We ran PBEsol on Ba4AsBrCl4 in Cm, no. 8 and found that its static dielectric constant is 10.3.